Computed values

AM05 gives Ti3AlC (Pm-3m, #221) a density of states within about 0.2 eV of the Fermi level of 0.598 states/eV per atom.
revTPSS gives MoNbSi2 (R-3m, #166) (in the unit cell of TaNbSi2) a density of states within about 0.2 eV of the Fermi level of 0.938 states/eV per atom and a mean Fermi velocity of 3.736 10⁵ m/s.